Simulation summary

compound	symmetry	system	theory	remark	result
ZrKCsS3	C2/c, monoclinic	N at the S position, site 8f at 0.22 0.04 0.5	r2SCAN+rVV10 with HSE06 band edges	-	transition level above valence band (+3/+2) 0.23 eV; transition level below conduction band (+3/+2) 2.77 eV; transition level above valence band (+2/+1) 0.25 eV; transition level below conduction band (+2/+1) 2.75 eV; transition level above valence band (+1/0) 0.87 eV; transition level below conduction band (+1/0) 2.13 eV
Ti2O9P2	P-1, triclinic	Ta at the Ti position, site 2i at 0.28 0.77 0.15	HSE	further charges may be stable	transition level above valence band (+1/0) 3.97 eV; transition level below conduction band (+1/0) 0.82 eV
Bi4KF13	I-4, tetragonal	S at the F position, site 8g at 0.12 0.77 0.28	HSE	further charges may be stable	transition level above valence band (+3/-1) 2.84 eV; transition level below conduction band (+3/-1) 3.77 eV
Ba2SiSe4	P21/m	Si vacancy	r2SCAN+rVV10 with HSE06 band edges	-	transition level above valence band (-2/-3) 2.28 eV; transition level below conduction band (-2/-3) 0.97 eV; transition level above valence band (-3/-4) 2.34 eV; transition level below conduction band (-3/-4) 0.91 eV
Ge3SeS2	P21/m, monoclinic	S-on-Ge antisite, site 2e at 0.34 0.25 0.83	r2SCAN+rVV10 with HSE06 band edges	further charges may be stable	transition level above valence band (0/-2) 0.14 eV; transition level below conduction band (0/-2) 0.76 eV
AgInW2O8 (silver indium tungstate)	P2/c, monoclinic	Nb at the W position	r2SCAN with HSE06 band edges	further charges may be stable	transition level above valence band (0/-1) 0.96 eV; transition level below conduction band (0/-1) 2.56 eV
ordered Mg0.5Cd0.5O	R-3m, rhombohedral	missing O atom	DD-RSH-CAM	further charges may be stable	transition level above valence band (+2/+1) 2.76 eV; transition level below conduction band (+2/+1) 1.27 eV; transition level above valence band (+1/0) 3.02 eV; transition level below conduction band (+1/0) 1.01 eV
LaAgOS (lanthanum silver oxysulfide)	P4/nmm, tetragonal	N at the O position	DD-RSH-CAM	The perfect crystal gains by a distortion that a defect or a carrier set off in another calculation, so it is probably unstable at 0 K, and these numbers are for the undistorted form	transition level above valence band (0/-1) 0.90 eV; transition level below conduction band (0/-1) 1.91 eV